| formula | system | functional | remark | result |
|---|---|---|---|---|
| amorphous Al2O3/amorphous InGaZnO4 heterostructure | O atom (bonded to 3 Al at 1.75 to 1.84 Å; 3.0 Å from the defect's centre; 2.8 Å into the amorphous Al2O3 from the interface) at an O vacancy with 2 N in place of 2 O beside it (charge +6; 0.1 Å into the amorphous Al2O3 from the interface) in a stack | PBEsol ΔSCF on HSE06 geometries | atoms' shifts narrowly missed their lab check; one small model of the interface; includes a wider rearrangement of the stack; an unsure alignment; atoms move off their sites | O 1s core-electron binding energy shift (ΔCEBE), zeroed at the interior average of the amorphous Al2O3 film without the defect 2.60 eV; O 1s initial-state shift with respect to the average binding energy in the interior of the amorphous Al2O3 without the defect 2.65 eV; O 1s final-state shift, referenced to the mean peak position in the interior of the pristine amorphous Al2O3 -0.05 eV |
| OH-terminated α-cristobalite SiO2(101) bearing 4.9 single Si–OH groups per square nanometer | O atom (in C5H14OSbSeSi; bonded to C and Sb; accepting an H bond from O) of the adsorbed product of the step O-Sb(OEt)2* + Se(SiMe3)2 → O-Sb(OEt)(Se(SiMe3))* + SiMe3(OEt) (earlier: Sb(OEt)3 binds at O-H and loses OEt as EtOH), coverage 0.61 per nm² | HSE06 ΔSCF on r2SCAN+rVV10 geometries | not checked against measurements; the product may have lower forms; less sure, as electrons probably drifted into a level that the hole pulls down | core-level O 1s binding-energy shift (relative to O bonded to C and Sb in gaseous Sb(OEt)3) 0.17 eV |
| m-hafnium oxide | Zr_Hf-Al_Hf pair, charge -1, atom: O with 1 Al at 1.94 Å, 1 Zr at 2.09 Å and 1 Hf at 2.14 Å, 1.9 Å from the defect | r2SCAN ΔSCF | such values missed their lab check | O 1s core-level shift relative to the same site in the perfect crystal -0.42 eV; O 1s core-level binding energy shift relative to the average over O sites in the perfect crystal -0.67 eV; initial-state contribution to the O 1s core-level shift relative to the same site in the perfect crystal -0.39 eV; final-state contribution to the O 1s core-level shift relative to the same site in the perfect crystal -0.03 eV |
| a-Ga2O3 | O atom (neighbours Ga at 1.76 Å (which has 4 O), Ga at 1.90 Å (4 O), Ga at 2.05 Å (6 O); 3.6 Å from the defect) at an O vacancy with one H 2.3 Å away (charge -1; as H on metal; the missing O was bonded to 3 Ga; the metals nearest to the vacant site are Ga at 1.0 Å, Ga at 1.7 Å, Ga at 3.0 Å, Ga at 3.5 Å and Ga at 3.6 Å) | r2SCAN ΔSCF | not checked against measurements; a learned potential made the glass; metals trap two of the electrons; includes a lasting rearrangement of the glass; without the cell's charged background, about 0.2 eV higher per unit of positive charge | O 1s binding energy relative to the average for oxygen in the defect-free film -0.71 eV |